Simulation summary

Compound	System	Theory	Remark	Result
splitting of surface-bound CH₃C(CH₂)(CH₃)N into surface-bound CH₃C(CH₂)CH₃ and one nitrogen adatom on the molybdenum/silicon-terminated (110) face of tetragonal MoSi₂	-	harmonic transition-state theory on optB88-vdW//rev-vdW-DF2	the same calculation in rev-vdW-DF2 missed its lab check on barriers	log10 kf(200 °C) in s⁻¹ 8.3; log10 kf(300 °C) in s⁻¹ 9.2; log10 kf(400 °C) in s⁻¹ 9.8; 300 °C reverse rate constant per site at unit coverages, log10(k/s⁻¹) 6.3
reaction MoO2(acac)2* → MoO2(CH3C(O)CC(CH3)O)(acac)* + H* on Mo(110) precovered with 11.4 Si per nm²	1.75 nm² cell, acac: acetylacetonate	harmonic transition-state theory on optB88-vdW//rev-vdW-DF2	the same calculation in rev-vdW-DF2 missed its lab check on clean surfaces' barriers; the barrier may be too high, as the path starts above the reactants' lowest state; may be too fast, as any rise to the separated fragments isn't counted	log10 kf(200 °C) in s⁻¹ -10.0; log10 kf(300 °C) in s⁻¹ -6.8; log10 kf(400 °C) in s⁻¹ -4.6; log10 of the fraction of gas-phase collisions with the surface that lead to reaction at 300 °C 0.0
*CH₂ → *CH + *H on Al₃Ti(110) (Al-terminated)	-	harmonic transition-state theory on r²SCAN+rVV10//rev-vdW-DF2	the same calculation in rev-vdW-DF2 missed its lab check on barriers	log10 kf(200 °C) in s⁻¹ 6.9; log10 kf(300 °C) in s⁻¹ 7.9; log10 kf(400 °C) in s⁻¹ 8.7; 300 °C reverse rate constant per site at unit coverages, log10(k/s⁻¹) 9.7
elementary step CH₃CH(CH₃)CH₂C(CH₃)CH₃* + * → CH₃CH(CH₃)CHC(CH₃)CH₃* + H* on Ru(0001)	-	harmonic transition-state theory on optB88-vdW//rev-vdW-DF2	the same calculation in rev-vdW-DF2 missed its lab check on barriers	log10 kf(200 °C) in s⁻¹ 9.6; log10 kf(300 °C) in s⁻¹ 10.2; log10 kf(400 °C) in s⁻¹ 10.6; 300 °C reverse rate constant per site at unit coverages, log10(k/s⁻¹) 6.0
reaction Al(CH3CH(CH2)CH3)2(EtCp)* → Al(CH3CH(CH2)CH3)2* + (EtCp)* on Al-terminated RuAl(100)	-	harmonic transition-state theory on optB88-vdW//rev-vdW-DF2	the same calculation in rev-vdW-DF2 missed its lab check on barriers; no saddle, and the path may rise further	log10 kf(200 °C) in s⁻¹ 11.6; log10 kf(300 °C) in s⁻¹ 11.7; log10 kf(400 °C) in s⁻¹ 11.7; 300 °C reverse rate constant per site at unit coverages, log10(k/s⁻¹) 11.4; log10 of the fraction of gas-phase collisions with the surface that lead to reaction at 300 °C 0.0
H₂O* + Cl* -> HCl* + OH* on Al/Sc-terminated Al₃Sc (111)	-	harmonic transition-state theory on rev-vdW-DF2	this method missed its lab check on barriers	log10 of the forward reaction rate per site in s⁻¹ at unit coverages and 200 °C 3.3; log10 of the forward reaction rate per site in s⁻¹ at unit coverages and 300 °C 4.6; log10 of the forward reaction rate per site in s⁻¹ at unit coverages and 400 °C 5.6; 300 °C reverse rate constant per site at unit coverages, log10(k/s⁻¹) 9.2
reaction CO* → C* + O* on Ir(111) precovered with 3.9 CH per nm²	1.03 nm² cell	harmonic transition-state theory on rev-vdW-DF2	this method missed its lab check on clean surfaces' barriers	log10 kf(200 °C) in s⁻¹ -23.7; log10 kf(300 °C) in s⁻¹ -17.5; log10 kf(400 °C) in s⁻¹ -13.1; 300 °C reverse rate constant per site at unit coverages, log10(k/s⁻¹) -2.1; log10(sr) at 300 °C, with sr the reactive sticking coefficient without blocking by the layer -16.4
reaction Ni(CH2CHCH)(Cp)* → Ni(Cp)* + CH2CHCH* on Al/Ni-terminated NiAl(110)	-	harmonic transition-state theory on RPBE//rev-vdW-DF2	-	log10 kf(200 °C) in s⁻¹ 11.4; log10 kf(300 °C) in s⁻¹ 11.6; log10 kf(400 °C) in s⁻¹ 11.7; 300 °C reverse rate constant per site at unit coverages, log10(k/s⁻¹) 9.1
bimolecular surface step on Al/Co-terminated CoAl(110) that takes Co(tmeda)Cl₂* + Al(C₂H₅)₃* to Co(tmeda)Cl* + Al(C₂H₅)₃Cl*	tmeda: tetramethylethylenediamine	harmonic transition-state theory on RPBE//rev-vdW-DF2	may include the slab's own magnetism; only an estimate, as no saddle converged	log10 of the forward reaction rate per site in s⁻¹ at unit coverages and 200 °C -5.8; log10 of the forward reaction rate per site in s⁻¹ at unit coverages and 300 °C -2.9; log10 of the forward reaction rate per site in s⁻¹ at unit coverages and 400 °C -0.9
loss of one H atom from adsorbed CH₂ to the N/Ti-terminated TiN(100) surface, leaving CH* and H*	-	harmonic transition-state theory on RPBE//rev-vdW-DF2	-	log10 kf(200 °C) in s⁻¹ 2.3; log10 kf(300 °C) in s⁻¹ 4.1; log10 kf(400 °C) in s⁻¹ 5.4; 300 °C reverse rate constant per site at unit coverages, log10(k/s⁻¹) 9.8
ring-opening step cyclo[C(CH₃)(O)CHCHCHCH]* -> CH₃C(O)CHCHCHCH* on the Rh(111) surface	-	harmonic transition-state theory on RPBE//rev-vdW-DF2	-	log10 kf(200 °C) in s⁻¹ 6.5; log10 kf(300 °C) in s⁻¹ 7.7; log10 kf(400 °C) in s⁻¹ 8.6; lg(k_rev/s⁻¹) at 300 °C 5.1
dissociation of adsorbed SiFI into adsorbed SiF and adsorbed I on the Ru/Si-terminated (110) surface of CsCl-type RuSi	-	harmonic transition-state theory on optB88-vdW//rev-vdW-DF2	the same calculation in rev-vdW-DF2 missed its lab check on barriers	log10 kf(200 °C) in s⁻¹ 11.3; log10 kf(300 °C) in s⁻¹ 11.5; log10 kf(400 °C) in s⁻¹ 11.6; 300 °C reverse rate constant per site at unit coverages, log10(k/s⁻¹) 8.8
the reaction MoO2Br2* + SiCl3* → MoO2Br* + SiBrCl3* on Si-terminated Mo3Si(110)	-	harmonic transition-state theory on RPBE//rev-vdW-DF2	-	log10 of the forward reaction rate per site in s⁻¹ at unit coverages and 200 °C 5.5; log10 of the forward reaction rate per site in s⁻¹ at unit coverages and 300 °C 7.0; log10 of the forward reaction rate per site in s⁻¹ at unit coverages and 400 °C 8.1